Calculated properties

Compound & Space group & System & Method & Calculated direct band gap [eV] & measured \\
\hline
Na2Li2SrP2 & R-3m & - & WC & 1.162 & - \\
MgCdSSe & P3m1 & +3% biaxial strain in the (0001) plane & DFT-r2SCAN & 1.831 & - \\
Sc₂O₃ & C2/m & - & r2SCANh & 5.455 & Sc2O3 (cubic, Ia-3): band gap 6.0 eV \\
Mg₂CdZnSe₂S₂ & C2 & - & r2SCAN+D3(BJ)-ATM & 2.580 & - \\
Sr2AuAs & R3m & - & DFT-HSE06 & 0.937 & - \\
Sc₂AlN₃ & Immm & at 2.5 GPa & AM05 & 1.497 & - \\
RbGeH₃ & R3m & on the lattice of CsGeH3 & QSGW & 3.973 & - \\
2H-WS₂ & P6₃/mmc & +0.75% biaxial strain in the (0001) plane & rev-vdW-DF2 & 1.695 & unstrained WS2 (P63/mmc): smallest direct gap 1.98 eV (300 K, A exciton transition energy, exciton binding not added) \\